DFT results

Compound	Space group	System	Theory	Theoretical Eg [eV]	measured
Y2ZrCu3	P-3m1	-	HSE	0.00	-
Ir2SiGe3	Pm	-	HSE12s	0.00	-
Zr3S5Te	P3m1	uniaxial strain ε = -1.5% along [11-20]	HSE06+D3(BJ)	0.00	-
Pd2AuSn2	P-3m1	-	HISS+SOC	0.00	-
In2O3	C2/m	-	evGW0@r²SCAN	2.37	In2O3 (bixbyite): band gap 2.7 eV (approximate, at zone centre, ARPES)
Li2BeSnS4	I-4	-	HSE	3.70	-
GaPSiSe	P3m1	at the lattice parameters of GaPSiS	LDA (VWN)	0.37	-
Cs2MgI2Cl2	I4/mmm	uniaxial strain ε = -2.25% along [100]	HISS	5.04	-
AlB2PAs2	Imm2	+2% [010] uniaxial strain, lateral dimensions fixed	GGA-PBEsol	0.52	-
PdPt2Sb2	R-3m	-	AM05	0.00	-
LaAlTa2O8	Cmmm	-	RS-DDH	4.61	-
Cd2ZnS2Te	I-4m2	-	HSE	1.45	-